DFT results

Within r2SCAN+rVV10, benzotriazole adsorbed on TiN(111), with a full layer of O in the places of the next N (coverage 1.08 per nm², intact) (remark: an idealized termination; a bond of the surface opens) is found to have a deformation energy of the surface of 1.59 eV, a molecular deformation energy on adsorption of 0.10 eV, an adsorbate-surface interaction energy relative to the deformed fragments of -2.55 eV and a ΔE_c,nl on adsorption (nonlocal dispersion term) of -0.44 eV.
AlMe2(OiPr) adsorbed on bare CoSi2(111), ending in a Si-Co-Si trilayer (coverage 0.91 per nm², intact) was studied in r2SCAN+rVV10 (remark: at best metastable, as a reacted form is lower in r2SCAN+rVV10), where its deformation energy of the surface equals 0.08 eV, its molecular deformation energy on adsorption equals 1.55 eV, its adsorbate-surface interaction energy relative to the deformed fragments equals -4.04 eV and its ΔE_c,nl on adsorption (nonlocal dispersion term) equals -0.61 eV.
Hf(NEtMe)4 adsorbed on Si(100)-(2×1), with one OH and one H on each dimer, and every OH on the same side of the row (coverage 0.42 per nm², intact) was studied in r2SCAN+rVV10 (remark: at best metastable, as a reacted form is lower in r2SCAN+rVV10), where its deformation energy of the surface equals 0.34 eV, its molecular deformation energy on adsorption equals 0.45 eV, its adsorbate-surface interaction energy relative to the deformed fragments equals -1.85 eV and its ΔE_c,nl on adsorption (nonlocal dispersion term) equals -0.69 eV.
Within r2SCAN+rVV10, AlCl3 adsorbed on hydroxylated monoclinic HfO2(001), with 7.6 bridging OH per nm² (coverage 0.95 per nm², intact) (remark: at best metastable, as a reacted form is lower in r2SCAN+rVV10) is found to have a deformation energy of the surface of 0.85 eV, a molecular deformation energy on adsorption of 0.79 eV, an adsorbate-surface interaction energy relative to the deformed fragments of -4.46 eV, a ΔE_c,nl on adsorption (nonlocal dispersion term) of -0.41 eV, a ΔE_ZPE on adsorption of 0.04 eV and a highest-frequency harmonic mode of the adsorbate of 764 1/cm.